HfZrO4 [Pc], C on O's site next to a vacancy of O, polar orthorhombic phase, Hf and Zr in alternate (001) planes, charge -1, spin 1/2, on the O site with 1 Hf and 2 Zr at a mean 2.11 Å and the O site with 2 Hf and 2 Zr at a mean 2.19 Å, about C1 symmetry, nucleus: Zr with 6 O at 2.11 to 2.23 Å, with the most spin | PBEsol on HSE06 geometries (remark: this charge is never the stable one; the isotropic part lacks core polarization) | ⁹¹Zr anisotropic hyperfine coupling constant b (A∥ = a + 2b) -16.6 MHz
monoclinic ZrO2 [P21/c], pair made of an O vacancy and an O vacancy, charge +1, spin 1/2, on the O site with 4 Zr at a mean 2.21 Å and the O site with 3 Zr at a mean 2.09 Å, about C1 symmetry, nucleus: Zr with 7 O at 2.05 to 2.28 Å, 6.3 Å from the atom with the most spin | DD-PBE0 on HSE06 geometries (remark: hardly checked against measurements for such a metal; the orbital term is left out, and may be large; the isotropic part lacks core polarization) | ⁹¹Zr anisotropic hyperfine coupling constant b (A∥ = a + 2b) -0.53 MHz